Calculated properties

* C₄H₁₆B₅NO₁₁ [P1]: HSE12 theoretical direct gap Eg,dir 7.712 eV
* PTeF₃ [Pmn2₁], at p = 8 GPa: r2SCAN+D3(BJ) V/N 15.7 A^3/atom
* Sn₄HfSe₁₀ [P3̄m1], +1.5% equibiaxial strain in (0001), other strain components zero: HSE06@PBE theoretical bandgap 1.21 eV
* MoNbCN [P3m1]: PET-OMat-S (machine-learned potential) elastic constant C44 194.7 GPa, Poisson's ratio (Voigt–Reuss–Hill average) 0.244, aggregate compressional wave velocity VP 8.364 km/s, transverse elastic wave velocity in the polycrystal 4.864 km/s, θD^el 725.2 K
* AlAgMg₂Te₄ [I4̄2m], -1.5% (100) biaxial strain: PET-OMAD-S (machine-learned potential) V/N 31.3 A^3/atom
* Cu₄Pt₅Mo [P4/mmm], -2% (001) biaxial strain: PBEsol D(E) averaged from about 0.2 eV below to about 0.2 eV above EF 0.766 states/eV per atom, elastic strain energy 9.525 meV atom⁻¹, average in-plane normal stress (+ tensile, − compressive) -5.719 GPa
* W₄TaNbCN₅ [Pm]: HSE06 V/N 10.3 A^3/atom
* FeSc₃O₆ [R3̄]: PBEsol (remark: not the ground state) V/N 11.4 A^3/atom
* VNi3Se4 [P-42m]: PET-OMat-S (machine-learned potential) bulk elastic modulus 41 GPa
* Ga2AlB2N5 [R3m], at 3 GPa: LAK V/N 9.1 A^3/atom
* C₅H₅Br₅ [P2₁/c], at p = 2 GPa: rVV10 (remark: without LO-TO splitting) highest optical phonon frequency at Γ 3075 1/cm
* ordered In₀.₁₂₅Ga₀.₈₇₅Se₀.₆₂₅S₀.₃₇₅ [P3m1], -4.5% (0001) biaxial strain: HSE06+D3 theoretical direct gap Eg,dir 3.033 eV, elastic strain energy 43.02 meV atom⁻¹, average in-plane normal stress (+ tensile, − compressive) -5.182 GPa
* Fe2PtCoNi4 [P4/mmm]: HSE06 net magnetization 1.49 μ_B/atom
* C28H32HgO9 [C2]: LDA (remark: doubtful: it includes the strain energy of another functional's geometry) ΔEf -0.38 eV/atom
* AsSb [Fm-3m]: HSE06+D3(BJ) (remark: doubtful: it includes the strain energy of another functional's geometry) ΔEf 0.06 eV/atom
* ordered GaInSe₁.₅Te₁.₅ [P2/m]: r2SCAN+D3(BJ) D(E) averaged from about 0.2 eV below to about 0.2 eV above EF 0.242 states/eV per atom, isotropic shear modulus μ (Hill approximation) 18.47 GPa, VRH-averaged elastic modulus E 46.39 GPa, Poisson's ratio (Voigt–Reuss–Hill average) 0.256
* NbZrInAl [P4mm]: r²SCAN ρ 7.032 g cm⁻³, mean distance to the closest neighbouring atom 2.907 Å, unit cell dimension a 3.003 Å, lattice parameter c 8.535 Å, average Nb-site bond length (12 nearest neighbors) 2.975 Å
* Cu₃Ni₄ [I4/mmm]: PBEsol D(E) averaged from about 0.2 eV below to about 0.2 eV above EF 1.133 states/eV per atom, spin polarization around the Fermi energy -58.04 %, highest spin magnetic moment among all atomic sites 0.401 μ_B
* InAg₃Se₂ [R32]: r²SCAN ρ 7.413 g cm⁻³, mean distance to the closest neighbouring atom 2.817 Å, unit cell dimension a 6.534 Å, lattice parameter c 10.84 Å, average In-site bond length (2 nearest neighbors) 3.057 Å
* RhCoNaF₆ [P312]: rSCAN highest spin magnetic moment among all atomic sites 2.684 μ_B
* C₄H₆O₂ [P2₁/c]: r2SCAN+D3(BJ) V/N 8.9 A^3/atom
* Zn2Hg2STe3 [P3m1]: HSE06 V/N 29.7 A^3/atom
* ordered Hg₀.₄Mg₀.₆S₀.₂Se₀.₈ [R3m]: PET-MAD-S 1.6 (machine-learned potential) V/N 27.0 A^3/atom
* InAu₆Cr [P4/mmm], (110)-layered antiferromagnetic order: r²SCAN D(E) averaged from about 0.4 eV below to about 0.4 eV above EF 0.346 states/eV per atom, highest spin magnetic moment among all atomic sites 3.995 μ_B, energy relative to the FM-initialized state -5.57 meV per Cr atom